N6 Nb5 (space group P6$_3$/mcm), (10$\bar{1}$2) slab by the study of adsorption in HSE06+D4 (starting from r2SCAN's structures) -> HSE06+D4 adsorption energy of hydrogen -0.88 eV, HSE06+D4 adsorption energy of sulfur -2.16 eV, E$_{ads}$(H) − E$_{ads}$(S) (HSE06+D4) 1.28 eV
anti-Ruddlesden–Popper Ca4As2O (space group I4/mmm), (001) surface by the study of adsorption in HSE06+D4 (starting from r2SCAN+rVV10's structures) -> HSE06+D4 adsorption energy of hydrogen 1.30 eV
ScZrN2 (space group P4/mmm), (110) surface by the study of adsorption in HSE06+D4 (starting from r2SCAN's structures) -> HSE06+D4 adsorption energy of hydrogen -0.02 eV, HSE06+D4 adsorption energy of chlorine -2.22 eV, E$_{ads}$(H) − E$_{ads}$(Cl) (HSE06+D4) 2.20 eV
Ag1 Al1 Hg2 S4 (space group I$\bar{4}$2m), (001) slab by the study of adsorption in HSE06+D4 (starting from r2SCAN's structures) -> HSE06+D4 adsorption energy of hydrogen 0.94 eV
Ge4 Ta3 Y2 (space group P2$_1$/c), (100) slab by the study of adsorption in HSE06+D4 (starting from r2SCAN's structures) -> HSE06+D4 adsorption energy of hydrogen -0.93 eV, HSE06-D4 adsorption energy of OH -1.79 eV, difference in adsorption energies (H minus OH) at the HSE06-D4 level 0.86 eV
ordered Hf$_{0.5}$Ti$_{0.5}$N (space group R$\bar{3}$m), (10$\bar{1}$4) slab by the study of adsorption in HSE06+D4 (starting from r2SCAN's structures) -> HSE06+D4 adsorption energy of hydrogen -0.42 eV, HSE06-D4 adsorption energy of OH -1.76 eV, difference in adsorption energies (H minus OH) at the HSE06-D4 level 1.34 eV
Mo1 Rb2 Se4 (space group Pnma), (001) slab by the study of adsorption in HSE06+D4 (starting from r2SCAN+rVV10's structures) -> HSE06+D4 adsorption energy of hydrogen 0.50 eV
Heusler ScPd$_2$In (space group Fm$\bar{3}$m), (110) slab by the study of adsorption in HSE06+D4 (starting from r2SCAN's structures) -> HSE06+D4 adsorption energy of hydrogen -0.58 eV, HSE06+D4 adsorption energy of sulfur -2.41 eV, E$_{ads}$(H) − E$_{ads}$(S) (HSE06+D4) 1.83 eV